When trigonal Cd₃S₂Te (P3m1, no. 156) (-2% biaxial strain parallel to (0001)) is calculated with Stillinger-Weber (force field), the volume is 26.8 Å³ per atom.
We ran SevenNet-0 (machine-learned potential) on trigonal ordered ZnS₀.₅Se₀.₅ (P3m1, no. 156) (+2% biaxial strain parallel to (0001)) and found that its energy relative to the unstrained cell is 6.275 meV/atom and its mean in-plane stress, positive in tension is 2.239 GPa.
We ran r2SCAN on hexagonal InN₆Sc₅ (P-6m2, no. 187) and found that its hole mass (harmonic mean over directions) is 0.334 m_e.
We ran PET-OMat-S (machine-learned potential) on trigonal N₂VW (P3m1, no. 156) and found that its volume is 11.4 Å³ per atom.